Calculated properties

MgCdZnTe3, (010) slab, about 9 Å thick (on the ordered crystal's own axes), with Se for the outermost Te
functional: DFT-PBEsol
E_vac − E_VBM: 5.61 eV

(110)-oriented HgZnTe2 surface [I-42d], 11.1 Å film
functional: MS-B86bl
E_vac − E_CBM: 3.91 eV

(001)-oriented HfNi2Te3 surface [C2/m], 21.3 Å film
functional: r2SCAN+rVV10
work function Φ: 4.74 eV

HfTi4Te10 [P-3m1], neutral titanium-on-tellurium antisite defect (site 4 of 5), 45-atom cell, from the pure elements
functional: rVV10
E_f: 3.28 eV

(11-20)-oriented CoNiCuAl2 surface [P3m1], 3.9 Å film
functional: DFT-PBEsol
γ_surf: 1.78 J m⁻²

Fr2MoOCl5 [I4mm]
functional: r2SCAN+rVV10
maximum local spin moment: 0.479 Bohr magnetons

Pb5CdS6 [P-3m1], gallium-for-cadmium substitution, 1 in 4
functional: DD-PBE0
remark: doubtful: the step to a band edge, which was taken from another method's bands, may not hold here
theoretical energy of the lowest unoccupied state relative to the highest occupied state: 0.000 eV

BaCa3La2N4 [Pm]
functional: vdW-DF-cx
remark: doubtful: it includes the strain energy of another functional's geometry
E_mix (ref. Ca2LaN2 and Ba2LaN2, both R-3m): 8.986 meV atom⁻¹

L12 TiIr3
functional: HSEsol
near-Fermi-level density of states (DOS, window half-width ≈ 0.4 eV): 0.499 states/eV per atom

AgNCO [Cmcm], chlorine-for-oxygen substitution, 8.33% Cl
functional: HISS
remark: doubtful
net μ_spin per cell: 1 Bohr magnetons

YFeC [P42/mmc], strontium-for-yttrium substitution, 1 in 8
functional: DFT-r2SCAN
lattice parameter a: 3.700 Å
lattice parameter c: 7.090 Å
mean distance between the dopant and its 4 nearest neighbours: 2.656 Å
change in average atomic volume: 2.907 %

La4Ag3Sn [I4/mmm], bismuth-for-tin substitution, 1 in 4
functional: HSEsol
near-Fermi-level density of states (DOS, window half-width ≈ 0.4 eV): 0.807 states/eV per atom

(100)-oriented Ba2SrAg surface [Pnma], 4.2 Å film
functional: r2SCAN+SOC
near-Fermi-level density of states (DOS, window half-width ≈ 0.2 eV): 1.145 states/eV per atom

HfMn2P2, (100) film, about 8 Å thick (on the ordered crystal's own axes), with Fe for the outermost Mn
functional: DFT-PBEsol
work function Φ: 4.62 eV

(110)-oriented Y2ZnAl surface [Fm-3m], 12.6 Å film
functional: mBEEF
work function Φ: 3.75 eV

WMoTe4 [Cmm2], isolated sheet, 3 layers
functional: DFT-r2SCAN
E_vac − E_CBM: 3.79 eV

Cs2SrMnBr6 [P-3m1]
functional: r2SCAN+rVV10
magnetization M: 0.50 Bohr magnetons per atom

(001)-oriented IrPTe surface [P213], 15.1 Å film
functional: PET-OMAD-S (machine-learned potential)
γ_surf: 1.19 J m⁻²

rhombohedral BiAlO3 [R3c], vanadium-for-aluminum substitution, 25% V
functional: DFT-HSE06
net μ_spin per cell: 2 Bohr magnetons
maximum local spin moment: 1.880 Bohr magnetons

ScSbNi2O6 [R3], vanadium-for-nickel substitution (site 2 of 2), 1 in 8
functional: DFT-r2SCAN
substitutional energy: -2.24 eV

La5CSe4 [I4], neutral native lanthanum interstitial, 40-atom cell
functional: DFT-r2SCAN
maximum host-atom displacement: 0.948 Å

Ca2BeN2 [I4/mmm]
functional: DFT-PBEsol
ΔH_f: -1.07 eV atom⁻¹

ZrPtSe2Te2 [P3m1], neutral selenium vacancy (site 3 of 4), 36-atom cell
functional: DFT-r2SCAN
near-Fermi-level density of states (DOS, window half-width ≈ 0.4 eV): 0.397 states/eV per atom

Na2ZnFeF6 [Amm2]
functional: DFT-PBEsol
ΔH_f: -2.35 eV atom⁻¹

CsK3Ag4F12 [P422]
functional: DFT (LDA)
remark: doubtful: it includes the strain energy of another functional's geometry
ΔH_f: -2.03 eV atom⁻¹

Na2CN2 [C2/m]
functional: DFT (LDA)
theoretical band-gap energy: 2.76 eV

Ba6SiGeO2 [I-42m]
functional: MACE-MPA-0 (machine-learned potential)
highest Γ-point phonon frequency of the simulation cell: 270.0 cm^-1

FrSnBr3 [Pm-3m], neutral Br vacancy, 35-atom cell, from the pure elements
functional: DFT-HSE06
remark: doubtful: it includes the strain energy of another functional's geometry
E_f: 2.99 eV

Cu2SiSSe2 [Cmc21], In substituting for Si, 1 in 6
functional: DFT-PBEsol
theoretical largest E_g near the Fermi energy: 0.596 eV
theoretical energy of the lowest unoccupied state relative to the highest occupied state: 0.000 eV

Cd2Zn4STe5 [P1], Li substituting for Zn (site 2 of 4), 1 in 8
functional: DFT-r2SCAN
remark: doubtful: it includes the strain energy of another functional's geometry
substitutional energy: 0.02 eV

Rh7Ga [Fm-3m], indium-for-gallium substitution, 1 in 4
functional: DFT-r2SCAN
substitutional energy: 0.59 eV

MnNi5 [Cmmm], (010) surface, 10.5 Å film
functional: DFT-PBEsol
average nearest-neighbour interatomic distance: 2.424 Å
film thickness measured between the outermost atomic centers: 8.591 Å
minimum distance between any two atoms: 2.404 Å